We ran PET-OMat-S (machine-learned potential) on a B substitutional on Si (B(Si)) (4-fold site) in Si3Se2O4 (space group C2, No. 5) (sublattice concentration 1/9) and found that its ΔE_sub is 1.86 eV. When Cd substituting for Al (site 2 of 5) in GaAl5N5P (space group P3m1) (1 in 15) is calculated with LDA, the ΔE_sub is 2.93 eV. We ran r²SCAN on a N substitutional on O (N(O)) (next to 1 Nb and 1 Ta) in tantalum niobium oxide TaNbO5 (space group P21/m, No. 11) (sublattice concentration 1/20) (remark: doubtful: it includes the strain energy of another functional's geometry) and found that its ΔE_sub is 4.74 eV. We ran PBE+D3(BJ) on Si substituting for Sb in Al4PAs2Sb (space group R3m) (1 in 4) (remark: doubtful: it includes the strain energy of another functional's geometry) and found that its ΔE_sub is 0.53 eV. We ran PBE on an Al substitutional on Pb (Al(Pb)) in PbSiC2 (space group P-4m2, No. 115) (sublattice concentration 1/8) (remark: doubtful: it includes the strain energy of another functional's geometry) and found that its ΔE_sub is -2.69 eV. We ran vdW-DF-C09 on As substituting for S (next to 6 Mg) in Cd4Mg2S3Se3 (space group P-3m1) (1 in 9) (remark: doubtful: it includes the strain energy of another functional's geometry) and found that its ΔE_sub is 3.20 eV. When substitutional Ga (Ga(Zn)) in hcp zinc metal (space group P63/mmc, No. 194) (sublattice concentration 1/36) is calculated with MACE-MPA-0 (machine-learned potential), the ΔE_sub is 0.10 eV. When a P substitutional on Si (P(Si)) (next to 4 C) in GeSi2C2Sn (space group P3m1, No. 156) (sublattice concentration 1/8) is calculated with PET-OMat-S (machine-learned potential), the ΔE_sub is 1.46 eV.